Calculated properties

| Crystal | Symmetry | Functional | Remark | Electron effective mass m* [m_e] |
|---|---|---|---|---|
| Cd4SbAsCl2 | I-4, #82 | v2-sregTM | - | 0.11 |
| magnesium scandium selenide | R-3m, #166 | r2SCAN+rVV10 | - | 2.23 |
| TiKF5 | Immm, #71 | r2SCAN+D3(BJ)-ATM | doubtful | 4.07 |
| MgSrPCl | P3m1, #156 | PBEsol | - | 0.56 |
| Zn2Cd2SeS3 | C2, #5 | r2SCAN+D3(BJ) | - | 0.16 |
| In3AlCd2O8 | R-3m, #166 | HSE06 | - | 0.25 |
| MgCaTe2 | R-3m, #166 | r2SCAN | - | 0.35 |
| K2Li2HfSe4 | C2/m | r2SCAN | doubtful | 0.48 |
| HfRuI6 | P-31m | SCAN | - | 1.21 |
| Zn2MgS2Se | I-4m2, #119 | WC | - | 0.17 |
| HgMgTeSe | Cm, #8 | TASK | - | 0.18 |
| InNaFr2F6 | Fm-3m, #225 | LDA+SOC | - | 0.43 |
| Sc4GeO8 | C2/m, #12 | r2SCAN | - | 0.95 |
| Ti3HfSi2C6 | P3m1, #156 | LDA | doubtful | 0.66 |
| Al2GaIn2As5 | R3m, #160 | r2SCAN | - | 0.06 |
| Ca2SrBaO4 | P4/mmm, #123 | AM05 | - | 0.55 |